G0W0@ωB97X-D3(BJ)//ωB97X-D3(BJ) run on gaseous acnac, name: the neutral radical of the 4-methylamino-3-penten-2-onato ligand (remark: not checked against measurements) finished: EB of occupied level 25 (numbered from the HOMO, degenerate levels grouped) = 28.6 eV, EB of occupied level 26 (numbered from the HOMO, degenerate levels grouped) = 31.8 eV
DD-RSH-CAM run on AlAs, phosphorus in an interstitial position (remark: a lower state may be missing; the guest may have taken a host atom's site; a charge may not be stable; this method missed its lab check) finished: E(+3/+1) - E_VBM = 0.16 eV, E_CBM - E(+3/+1) = 2.08 eV
HSE06 run on InAl7N8 [Cm], calcium substituting for aluminum, an ordered alloy, on the 2a site with 4 N neighbours at a mean 1.91 Å finished: shortest Ca–N separation, defect charge +1 = 2.20 Å, Ca displacement from the ideal lattice site, charge state +1 = 0.10 Å
collision-limit rate theory on PBE0-D3(BJ)//ωB97X-D3(BJ) run on gas-phase ligand exchange Sc(N(CH3)2)3 + Zn(C2H5)2 → Sc(N(CH3)2)2(C2H5) + Zn(N(CH3)2)(C2H5) (remark: not checked against measurements; no saddle was found, and the real rate may be far lower) finished: log10 rate constant (upper bound, cm3 molecule-1 s-1, 100 °C, high-P limit) = -19.1, log10 rate constant (upper bound, cm3 molecule-1 s-1, 200 °C, high-P limit) = -16.8, log10 rate constant (upper bound, cm3 molecule-1 s-1, 300 °C, high-P limit) = -15.3, log10 rate constant (upper bound, cm3 molecule-1 s-1, 400 °C, high-P limit) = -14.2
HSE06 on r2SCAN geometries run on amorphous In-Ga oxide (In:Ga = 2:1), O atom (bonded to 4 In; 3.54 Å from the defect) at interstitial H (charge -1; as a hydroxyl; nearest metals In at 2.8 Å, In at 2.8 Å, In at 3.0 Å, In at 3.0 Å and In at 3.2 Å) (remark: such values missed their lab check; a learned potential made the glass; metals trap two of the electrons, and in HSE06 such forms are almost never as stable as charge +1; includes a lasting rearrangement of the glass) finished: C_Q (e²qQ/h) of ¹⁷O = 2.01 MHz
r2SCAN+rVV10 with HSE06 band edges run on Ge4Se3S [P-1], Co on Ge's site, an ordered alloy, on the 2i site with 1 S + 2 Se neighbours at a mean 2.53 Å (remark: this method missed its lab check on levels) finished: ZPL (e⁻ capture at q = 0) = 0.82 eV, Franck–Condon shift for electron capture at charge 0 = 0.16 eV, average phonon energy ⟨ħω⟩ for electron trapping at a defect of charge 0 = 15 meV, HR factor S, lower limit (e⁻ capture, charge state 0) = 11.1, classical electron capture barrier ΔEb (initial charge 0) = 0.66 eV, spectral width of the emission at T = 300 K (e⁻ capture, initial q = 0) = 0.22 eV
PBEsol run on hydroxylated (0001) surface of α-Al2O3 at a bridging OH coverage of 15.3 nm⁻², band of the symmetric N-C stretch of CH3 bonded to N (mixed with the bend of OH bonded to two Al; rock of CH3 bonded to N; one mode per cell) at the reacting site after the step O-H* + SiMe2(NMe2)2 → O-SiMe2(NMe2)* + HNMe2, 1.4 nm² cell (remark: such values missed their lab check in r2SCAN+rVV10; the product may have lower forms) finished: band position (harmonic approximation) = 973 cm^-1
rev-vdW-DF2 run on bare Pt(111), ordered monolayer of the amine C12H27N (R-NH2 → RNH2*, R = dodecyl), 5 molecules per nm², 1 per cell (remark: this kind of calculation missed its lab check; such tilts were far too large) finished: chain tilt with respect to the substrate normal = 33 degrees
rev-vdW-DF2 run on atomic O overlayer on Al/Cu-terminated η2-CuAl(001) (b < c < a setting), 1.23 nm² cell (remark: not checked against measurements; lies above a mixture of thinner and denser layers in rev-vdW-DF2) finished: mean energy of formation per adsorbate from O2(g) at 2.4 per nm² = -3.83 eV
HSE06 on r2SCAN geometries run on amorphous In-Zn oxide (In:Zn = 1:5), Zn atom (neighbours O at 1.94, 1.96 and 2.03 Å; H at 1.70 Å; nearest metal Zn at 3.00 Å; 1.7 Å from the defect) at an O vacancy holding one H (charge -1; as H on metal; the missing O was bonded to 2 In and 2 Zn; nearest metals Zn at 1.8 Å, In at 2.3 Å, In at 2.4 Å, Zn at 2.7 Å and Zn at 3.6 Å) (remark: such values missed their lab check; a learned potential made the glass; it may ionize in a larger cell; metals trap two of the electrons, and in HSE06 such forms are almost never as stable as charge +1) finished: ⁶⁷Zn quadrupole coupling constant (C_Q) = 13.1 MHz, EFG asymmetry parameter η = 0.66
ωB97M-V//ωB97X-D3(BJ) run on gaseous AsH(NiPr2), name: (diisopropylamido)hydridoarsenic (remark: not checked against measurements) finished: AIE = 6.46 eV
r2SCAN run on W [Pm-3n], manganese in an interstitial position finished: Mn Bader charge = -0.49 e, μ(Mn) = 0 Bohr magnetons, Ω_rel = 15.5 Å^3, nearest Mn–W separation = 2.22 Å